| Crystal | Case | Method | Remark | Result |
|---|---|---|---|---|
| hydroxylated m-ZrO2(-111) slab carrying 4.5 bridging OH per nm² | reaction O-[C6H11]* + Ru(EtCp)2 → O-Ru(EtCp)* + [C6H11]EtCp* (Ru(EtCp)2 = bis(ethylcyclopentadienyl)ruthenium) at a full inhibitor layer of 3-hexyne (bound by hexyne + H* → C6H11*; 3.0 per nm²), 1.33 nm² surface unit cell, gas-phase pressure of 10 Pa | transition-state theory on optB88-vdW//r2SCAN+rVV10 | not checked against measurements; from a constrained structure, not a true saddle; with estimated vibrations | log10 of the rate constant from the adsorbed state in s⁻¹ at 250 °C -63.7 |
| neutral Te atom interacting with a neutral Hf atom in vacuum | lowest electronic state found, head-on collision, vs. center-of-mass energy | scalar-relativistic ωB97M-V | not checked against measurements | minimum approach distance at an energy of 300 eV 0.992 Å; minimum approach distance at an energy of 1000 eV 0.741 Å; minimum approach distance at an energy of 3000 eV 0.546 Å |